DFT results

We ran full matrix elements in PBEsol, on HSE06's bands on Mg$_{3}$TeO$_{6}$ (space group No. 146) (carriers: electrons) and found that its μ$_{e}$ from full e–ph matrix elements is 130 cm²/Vs.
We ran r2SCAN on Y$_{3}$RhO (space group No. 62) and found that its G is 36 GPa and its Young's modulus of elasticity is 96 GPa.
When KGeNbO$_{5}$ (space group No. 62) is calculated with r2SCAN+rVV10, the bulk modulus K is 82 GPa.
We ran r2SCAN on Y$_{5}$SbTe$_{4}$ (space group No. 139) and found that its magnetization M is 0.00 Bohr magnetons per atom.